When the reaction Ru(CO)5* → Ru(CO)4* + CO* on Ru(0001) is calculated with harmonic transition-state theory on r²SCAN+rVV10//rev-vdW-DF2 (remark: the same calculation in rev-vdW-DF2 missed its lab check on barriers; it probably has a faster way to split), the log10 of the reactive sticking coefficient at 300 °C is 0.0.